compound & space group & system & functional & remark & result \\
\hline
Pb$_{2}$SeTe & R-3m, rhombohedral & -3% equibiaxial strain in (0001) & HSE06 & - & average volume per atom 30.9 Å³/atom \\
TaVN$_{2}$ & Pmm2, orthorhombic & - & PBEsol & - & Θ$_{D}$ (elastic) 736.9 K \\
AgErTe$_{2}$ & R-3m, rhombohedral & - & LDA & - & electronic DOS in a window of about ±0.2 eV centered on the Fermi energy 4.482 states/eV per atom; Fermi-surface average of v$_{F}$ 0.428 10⁵ m/s; spin polarization near the Fermi level -90.51 %; largest local spin magnetic moment μ$_{spin}$ 2.479 Bohr magnetons \\
ZrAuCu2 & Pmm2 & - & optB88-vdW & - & electronic DOS in a window of about ±0.2 eV centered on the Fermi energy 0.519 states/eV per atom; Fermi-surface average of v$_{F}$ 4.826 10⁵ m/s \\
Ga$_{2}$Al$_{4}$PNAs$_{4}$ & Cm, monoclinic & - & r2SCAN & - & lowest ω$_{opt}$(Γ) (< 0 if imaginary) 83.23 cm-1 \\
Ca2ScO3Cl & P4/nmm & on the lattice of Sr2ScO3Cl & LMBJ & - & calculated band gap E$_{g}$ 5.44 eV \\
Ge5Si & I-4m2 & +0.8% biaxial strain in the (001) plane & r2SCAN & - & strain-induced change in total energy 1.056 meV atom⁻¹; avg. in-plane stress (+ = tension) 1.098 GPa \\
Hf$_{5}$ZrO$_{3}$ & P31m, trigonal & - & optB88-vdW & doubtful: it includes the strain energy of another functional's geometry & ΔH$_{f}$ -1.93 eV atom⁻¹ \\
Sn$_{7}$C & P-43m, cubic & - & HSE06 & - & calculated band gap E$_{g}$ 0.00 eV \\
KCsMg$_{2}$P$_{2}$ & P4mm, tetragonal & - & AM05 & - & calculated minimum direct energy gap 1.496 eV \\
L10 PtPd & - & - & r2SCAN & - & a-axis length 2.770 Å; c-axis lattice parameter 3.925 Å; ρ$_{calc}$ 16.62 g cm⁻³; avg. NN distance r$_{NN}$ 2.770 Å \\
SrP & C2/m, monoclinic & - & HSE06 & doubtful & calculated minimum direct energy gap 0.462 eV \\